polar orthorhombic (Pca21) Hf0.5Zr0.5O2 with S on 3.12% of the anion sites, stress-free, one quasi-random Hf16Zr16O62S2 cell, uniform polarization reversal with the polar and spacer layers swapping roles
functional: r2SCAN+rVV10
volume per cation site (at the transition state): 35.32 Å³
computed band gap (at the transition state): 2.99 eV

the aqueous reaction SiHF(SiH3)2 + H2O → SiF(OH)(SiH3)2 + H2, undissociated molecules at 1 mol/L in pure water, no explicit solvent
functional: r2SCAN-D4/SMD//B3LYP-D4
remark: checked against only a few measurements
Gibbs energy of reaction at 25 °C: -79.7 kJ/mol

a-InGaZnO (In:Ga:Zn = 2:1:1), O atom (bonded to 3 In; 3.73 Å from the defect) at interstitial H (charge -1; as a hydroxyl; nearest metals Zn at 2.1 Å, Zn at 2.3 Å, Ga at 2.3 Å, In at 2.7 Å and In at 3.0 Å)
functional: LAK on r2SCAN geometries
remark: such values missed their lab check; a learned potential made the glass; it may ionize in a larger cell; metals trap two of the electrons, and in HSE06 such forms are almost never as stable as charge +1
quadrupole coupling C_Q of ¹⁷O: 3.77 MHz

a-InGaZnO4 obtained at a quenching rate of 270 K ps⁻¹, O atom (neighbours Zn at 2.00 Å (which has 5 O), Zn at 2.03 Å (4 O), In at 2.07 Å (4 O), In at 2.30 Å (4 O); 3.05 Å from the defect) at an O vacancy holding one H (charge 0; as H on metal; the missing O was bonded to 2 In and 1 Ga; nearest metals Ga at 1.7 Å, In at 2.3 Å, In at 3.3 Å, Ga at 3.5 Å and Zn at 3.7 Å)
functional: HSE06 on r2SCAN geometries
remark: a learned potential made the glass; this form is never the stable one in HSE06
net s spin on the atom (in its PAW sphere): 0.007 electrons
net p spin on the atom (in its PAW sphere): 0.066 electrons

bare W(110), reaction Hf(NMe2)4 → C8H23HfN4* + H* (by C-H scission; Hf(NMe2)4 = tetrakis(dimethylamido)hafnium) at a full inhibitor layer of bis(dimethylamino)dimethylsilane (bound by SiMe2(NMe2)2 → SiC4H12N* + C2H6N*; 1.3 per nm²), less one molecule per cell,, 1.48 nm² cell, gas at 10 Pa
functional: transition-state theory on rev-vdW-DF2//r2SCAN+rVV10
remark: not checked against measurements; with estimated vibrations
log10 of the net rate per site in s⁻¹, ignoring competing reactions (150 °C): 4.1
log10 of the net rate per site in s⁻¹, ignoring competing reactions (250 °C): 4.1
log10 of the net rate per site in s⁻¹, ignoring competing reactions (350 °C): 4.0

CoSi2 in #225, unsupported (111) film with a thickness of 4.91 nm, made, 48 atomic layers, both faces Si-terminated and cut 0.77 Å above the next Co layer, 300 K, current along [10-1]
functional: RPBE on rescaled r2SCAN geometries
remark: not checked against measurements
ballistic conductance per width (Fermi level shifted by -0.2 eV): 51.7 G₀/nm
ballistic conductance per width (Fermi level shifted by -0.1 eV): 49.0 G₀/nm
ballistic conductance per width (Fermi level shifted by +0.1 eV): 43.9 G₀/nm
ballistic conductance per width (Fermi level shifted by +0.2 eV): 41.2 G₀/nm

Si(100)-(2×1), with one F on each dimer atom, Cl atom (bonded to Si of the surface) of reacted SiHCl3 (split into Cl2FHSi (with F from the slab, with no bond to the surface) and Cl (on Si)), coverage 0.85 per nm²
functional: r2SCAN ΔSCF on r2SCAN+rVV10 geometries
remark: not checked against measurements; other products may be lower
core-level Cl 2p3/2 binding-energy shift (relative to Cl bonded to Si in gaseous SiHCl3): -1.51 eV
initial-state part of the Cl 2p3/2 shift (relative to Cl bonded to Si in gaseous SiHCl3): 0.63 eV
final-state (screening) part of the Cl 2p3/2 shift (relative to Cl bonded to Si in gaseous SiHCl3): -2.14 eV

zinc-blende AlP in F-43m, Zn on Al's site, charge -1, no free-carrier scattering, 1e20 defects/cm³
functional: r2SCAN + T-matrix and Boltzmann transport
remark: this method missed its lab check on dopants that give free carriers; the defect's scattering is probably a little low
lattice thermal conductivity at 300 K (with only the defect's force-constant change): 89.5 W/(m K)

gas-phase dissociative electron attachment e⁻ + Fe(CO)3(NMe3) → Fe(CO)2(NMe3)⁻ + CO
functional: r2SCAN-D4//ωB97X-D3(BJ)
remark: not checked against measurements; the double hybrid and the other functionals disagree; a ground state's spin is unsure
thermochemical threshold energy at 0 K: 1.51 eV

the gas-phase dissociative electron attachment e⁻ + MoO2(NH2) → MoO(NH2) + O⁻
functional: PBE0-D3(BJ)//ωB97X-D3(BJ)
remark: not checked against measurements
thermochemical threshold energy at 0 K: 5.01 eV

substitutional F on the Ta site 0.6 Å below the N-terminated ε-TaN(10-11) surface, F relaxes off the site
functional: rev-vdW-DF2
remark: metastable, as the impurity lies over 1 eV lower away from the site
height of F above the clean surface's top atoms: 0.51 Å
displacement of F from the lattice site: 2.21 Å
distance from F to the nearest Ta: 1.93 Å
Bader charge of F: -0.67 e
largest displacement of a host atom: 0.22 Å

4H-SiC, Ni substituting for Si (Ni_Si), 4H polytype, charge -2, spin 1, on the hexagonal site of Si, about C3v symmetry, nucleus: C with 4 Si at 1.87 to 1.91 Å, 4.74 Å from the atom with the most spin, mean of 3 alike
functional: r2SCAN on HSE06 geometries
net spin on the atom (in its Voronoi cell): 0.003 electrons

unsupported (112) thin film of I41/amd anatase TiO2 with a thickness of 6 metal-atom layers, with 1 × (O replaced by NH) on each face per 29 Å² cell
functional: HSE06 on r2SCAN+rVV10 geometries
remark: this method missed its lab check; sensitive to the arrangement of H; the k-mesh can miss a band edge
ionisation energy (from the bulk band edge, mean of both faces): 7.95 eV

otherwise H-passivated Ge(110) surface, reaction GeH3CH3(g) → GeH2CH3* + H* (dissociative adsorption) at two bonded surface atoms (bare Ge and bare Ge), 1.36 nm² cell
functional: rev-vdW-DF2//r2SCAN+rVV10
remark: r2SCAN+rVV10 missed its lab check on barriers
activation barrier (from the adsorbed state): 0.84 eV
transition-state energy (relative to the separated reactants): 0.46 eV
reverse barrier: 1.78 eV
overall barrier (largest rise from any state to a later one): 0.84 eV

gold cluster (n = 2) on a bare monoclinic-phase HfO2(-111) substrate, unreacted with the surface
functional: rev-vdW-DF2
remark: the same calculation in r2SCAN+rVV10 missed its lab check
energy of the heaped or upright form less the flat-lying form: 0.59 eV

clean NiAl(110) slab, surface Al atom (bonded to 6 Ni and 2 Al, and to O of the adsorbate; 0.2 Å above the adsorbate-free surface's top heavy atom; one of 2 alike) beside intact adsorbed Ti(OMe)4, coverage 1.08 per nm²
functional: PBEsol ΔSCF on r2SCAN+rVV10 geometries
remark: its lab check passed, but had no case like this; its calibration, in a metal, may not carry over
core-level Al 2p3/2 binding energy (from the Fermi level, calibrated to one measured line): 72.88 eV

gaseous CoCp(C2H4)2⁺, doublet, cation of: (cyclopentadienyl)bis(ethylene)cobalt
functional: ωB97M-V//ωB97X-D3(BJ)
electronic energy of the quartet relative to the doublet: 0.26 eV

a-SiO2 slab with 4.1 surface OH per nm², MoOF4 adsorbed on a full inhibitor layer of (dimethylamino)trimethylsilane (bound by SiMe3(NMe2) + H* → SiC3H9* + C2H7N; 2.8 per nm²), 1.45 nm² cell
functional: transition-state theory on optB88-vdW//r2SCAN+rVV10
remark: not checked against measurements; one patch of a glass that a learned potential made; the slab has a lower form; with estimated vibrations
log10 of the rate constant of molecular desorption in s⁻¹ (250 °C): 11.7
log10 of the rate constant of molecular desorption in s⁻¹ (400 °C): 12.7

Ir in #225, Co diffusing by the vacancy mechanism, on Ir's site, paired with a vacancy of Ir
functional: optB86b-vdW on r2SCAN geometries
magnetic moment of Co (at the transition state): 0.91 μB

4-atom Ag cluster on Ru(0001), with a full layer of H in fcc hollows, unreacted with the surface
functional: RPBE
remark: the same calculation in r2SCAN+rVV10 missed its lab check
energy of the heaped or upright form less the flat-lying form: -0.53 eV

the gas-phase reaction ZrCl3(iPr-amd) → ZrCl3 + iPr-amd, iPr-amd: N,N'-diisopropylacetamidinato
functional: PBE0-D3(BJ)
remark: not checked against measurements
bond dissociation enthalpy at 298 K: 454.9 kJ/mol
reaction entropy at 298 K and 1 bar: 202 J/(mol K)

surface reaction SiFI* → SiI* + F* on the Si-terminated MnP-type RhSi(011) surface (axes b < a < c)
functional: harmonic transition-state theory on RPBE//rev-vdW-DF2
log10 of the forward rate constant in s⁻¹ (200 °C): 7.2
log10 of the forward rate constant in s⁻¹ (300 °C): 8.1
log10 of the forward rate constant in s⁻¹ (400 °C): 8.8
log10 of the backward rate constant in s⁻¹ (300 °C, per site at unit coverages): 6.3

organosilicate glass (SiCOH) with CH2 as a quarter of its bridges (modelled as Si32C16O48H32), reaction Si-C + NH3 → Si-NH2 + H-C of one molecule with one Si-C bond, lowest found in a search over such bonds
functional: rev-vdW-DF2 on r2SCAN+rVV10 geometries
remark: barely checked against measurements; the glass is a bond-switching model; probably about 0.2 eV too low, to judge by coupled cluster on molecules
transition-state energy (relative to the free gas and the empty glass): 1.51 eV

gas-phase dissociative ionization e⁻ + CH2=CHCN → C2H3⁺ + CN + 2 e⁻, parent molecule: acrylonitrile
functional: CCSD(T)//ωB97X-D3(BJ)
thermochemical threshold energy at 0 K: 14.23 eV